First-principles data

r2SCAN meta-GGA run on In3NAs2 (I-4m2, tetragonal) finished: V/N = 23.5 Å3/atom